DFT results

compound  case  method  remark  result
pristine RuAl(110)  Nb atom (in Cl3Nb; bonded to 3 Cl, and to 2 Ru and 2 Al of the surface) of reacted NbCl5 (split into Cl3Nb (on Al and Ru) and 2 × Cl (on Al and Ru)), adsorption density 1.00 nm⁻²  RPBE ΔSCF on r2SCAN+rVV10 geometries  not checked against measurements; other products may be lower; less sure for a transition metal in a compound  XPS chemical shift of Nb 3d5/2 vs. Nb bonded to 5 Cl in NbCl5(g) (adsorbate-free surface work function added) -5.25 eV
(101) surface of α-cristobalite SiO2 with a single-silanol density of 4.9 nm⁻²  Nb atom (bonded to 5 F, and to O of the surface) of intact adsorbed NbF5, adsorption density 0.61 nm⁻²  PBEsol ΔSCF on r2SCAN+rVV10 geometries  not checked against measurements; less sure, as electrons probably drifted into a level that the hole pulls down; less sure for a transition metal in a compound  Nb 3d5/2 core-level shift with respect to Nb bound to 5 F atoms in gaseous NbF5 -1.30 eV